formula, space group, system, expt., theory, result
wurtzite mercury(II) sulfide, P6_3mc, -, "HgS (trigonal, red, P3121): density 8.1 g/cm³ (293 K)", DFT (PBEsol), density 7.537 g/cm³; mean distance to the nearest neighbour 2.550 Å; lattice constant a 4.172 Å; lattice constant c 6.800 Å; mean distance from the Hg site to its 4 nearest neighbours 2.553 Å
HgSnGePAs, Pm, -, -, r2SCAN meta-GGA, density 6.563 g/cm³; mean distance to the nearest neighbour 2.498 Å; lattice constant a 5.222 Å; lattice constant b 3.917 Å; lattice constant c 6.455 Å; β of the conventional cell 107.4 °
La4SiGe3, Cm, -, -, r2SCAN meta-GGA, density 6.209 g/cm³; mean distance to the nearest neighbour 2.895 Å; lattice constant a 9.253 Å; lattice constant b 8.183 Å; lattice constant c 6.118 Å; β of the conventional cell 112.2 °
Nb4W5Ta, P4/mmm, -, -, r2SCAN meta-GGA, density 14.53 g/cm³; mean distance to the nearest neighbour 2.795 Å; lattice constant a 3.228 Å; lattice constant c 16.14 Å; mean distance from the Ta site to its 8 nearest neighbours 2.798 Å
carbon diselenide (CSe2), Pbcn, -, -, HSE06+D3, density 2.747 g/cm³; mean distance to the nearest neighbour 1.687 Å; lattice constant a 6.311 Å; lattice constant b 8.321 Å; lattice constant c 7.826 Å; mean distance from the Se site to its first shell of neighbours 1.687 Å
Ca2MgHgBi4, I-4m2, -, -, r2SCAN meta-GGA, density 8.039 g/cm³; mean distance to the nearest neighbour 3.175 Å; lattice constant a 4.554 Å; lattice constant c 22.73 Å; mean distance from the Bi site to its first shell of neighbours 3.229 Å
SrNiGa6, P4/mmm, -, -, DFT (PBEsol), density 6.520 g/cm³; mean distance to the nearest neighbour 2.571 Å; lattice constant a 4.240 Å; lattice constant c 8.001 Å; mean distance from the Sr site to its 16 nearest neighbours 3.340 Å
AlB2, P6/mmm, +2% uniaxial strain along [11-20], "unstrained AlB2 (hexagonal, P6/mmm): density 3.17 g/cm³ (X-ray density)", r2SCAN meta-GGA, density 3.126 g/cm³; mean distance to the nearest neighbour 1.943 Å; longest distance from Al to its first shell of neighbours 2.398 Å
AgKIn2O2, Cm, -, -, r2SCAN meta-GGA, density 5.112 g/cm³; mean distance to the nearest neighbour 2.349 Å; lattice constant a 13.82 Å; lattice constant b 3.237 Å; lattice constant c 6.687 Å; β of the conventional cell 117.4 °
PdTi7Ge4, P-3m1, -, -, DFT (PBEsol), density 6.656 g/cm³; mean distance to the nearest neighbour 2.593 Å; lattice constant a 4.475 Å; lattice constant c 10.53 Å; mean distance from the Ti site to its first shell of neighbours 2.811 Å
Rb2Li2SeTe, P4mm, -, -, HSE06 hybrid DFT, density 3.669 g/cm³; mean distance to the nearest neighbour 3.008 Å; lattice constant a 4.774 Å; lattice constant c 7.772 Å; mean distance from the Rb site to its first shell of neighbours 3.711 Å
Ga4SSe3Te2, R3m, -, -, r²SCAN+D3(BJ), density 5.820 g/cm³; mean distance to the nearest neighbour 2.577 Å; lattice constant a 3.736 Å; lattice constant c 56.86 Å; mean distance from the Ga site to its first shell of neighbours 2.648 Å